Formula & Space group & Case & Theory & Result \\
\hline
TlLaI & P-3m1 & two-dimensional (2D) nanosheet, 2 layers & LDA & IP 4.25 eV \\
InAgTi & - & slab model of the (11-20) surface, about 9 Å thick, with Au for the outermost Ag & PBEsol+DMFT & computed VBM–CBM gap 0.00 eV \\